Simulation summary

Compound & Symmetry & System & Functional & Remark & Result \\
\hline
gaseous SiH2I2 & - & 10 Pa in 100 Pa of N2 & unimolecular rate theory on CCSD(T)//PBE0-D3(BJ) & the same calculation in ωB97M-V missed its lab check on main-group rates & log10 of the total first-order rate constant for one-step unimolecular decomposition, in s⁻¹, at 100 °C -20.5; log10 of the total first-order rate constant for one-step unimolecular decomposition, in s⁻¹, at 200 °C -13.5; log10 of the total first-order rate constant for one-step unimolecular decomposition, in s⁻¹, at 300 °C -9.0; log10 of the total first-order rate constant for one-step unimolecular decomposition, in s⁻¹, at 400 °C -5.9; thermal decomposition temperature, defined by k = 0.01 s⁻¹ for total one-step unimolecular decomposition 595 °C \\
gas-phase DEA reaction CHBrI2 + e⁻ → CBrI2 + H⁻ & - & - & B2GP-PLYP-D3(BJ)//ωB97X-D3(BJ) & not checked against measurements & thermodynamic threshold energy at 0 K 3.31 eV \\
an adatom of Se on free-standing monolayer 1T-SnSe2 & - & - & r²SCAN+rVV10 & one charge is never the lowest in HSE06 (negative U); such values missed their lab check & transition level ε(2+/1+) measured from the VBM 0.07 eV; transition level ε(2+/1+) measured down from the CBM 1.04 eV; (+2/+1) charge transition level relative to the vacuum level -6.27 eV; transition level ε(1+/0) measured from the VBM 0.13 eV; transition level ε(1+/0) measured down from the CBM 0.97 eV; (+1/0) charge transition level relative to the vacuum level -6.20 eV \\
Σ89 (13 3 0)[001] symmetric tilt grain boundary in bcc W & - & - & DFT-r2SCAN & not checked against measurements & work of separation, W_sep 5.70 J/m2 \\
Zr5InPb3 & P63/mcm & r2SCAN structure & DFT-r2SCAN & - & ballistic-limit conductance per cross-sectional area, current crossing the (0001) plane 0.413 ×10¹⁵ S/m²; ballistic-limit conductance per cross-sectional area, current crossing the (10-10) plane 0.217 ×10¹⁵ S/m²; ballistic-limit conductance per cross-sectional area, current crossing the (11-20) plane 0.219 ×10¹⁵ S/m²; ballistic-limit conductance per cross-sectional area, current crossing the (10-11) plane 0.367 ×10¹⁵ S/m² \\
MoO2Cl2(ads) → MoO2Cl(ads) + Cl(ads) on Mo(110) at a H precoverage of 10.7 nm⁻² & - & 1.12 nm² cell & RPBE//rev-vdW-DF2 & the layer rearranges into a higher form than its reference, and a lower one may exist; it may split as it lands & E_a from the adsorbed reactant 0.22 eV \\
β-Si3N4(0001) with 6.0 surface NH2 and 6.0 surface NH species per square nanometre & - & reaction N-H* + SiMe3(NC4H8) → N-SiMe3* + pyrrolidine (first ligand exchange), 1.50 nm² cell & ωB97M-V//r²SCAN+rVV10 & not checked against measurements & ΔE_ads before reaction (negative if bound) -0.70 eV; E_rxn (separated products vs. separated reactants) -0.32 eV; product-complex energy relative to the separated reactants (products adsorbed, not yet desorbed) -0.76 eV; product desorption energy 0.44 eV \\
solid W(C5H5)(CF3)(CO)3 (CF3 has SMILES F[C-](F)F) & - & molecular crystal, space group P1, 1 formula unit per primitive cell, hypothetical packing copied from the Mo analogue & rev-vdW-DF2 & this method missed its lab check on differences between like compounds; this functional's sublimation energies depend on the pseudopotentials & sublimation energy at 0 K without ZPE 98.7 kJ mol⁻¹; molar enthalpy of sublimation at T = 298 K 93.7 kJ mol⁻¹; intermolecular cohesive energy (molecules fixed in their crystal conformation) 101.1 kJ mol⁻¹; negative of the intramolecular strain energy in the crystal -2.4 kJ mol⁻¹ \\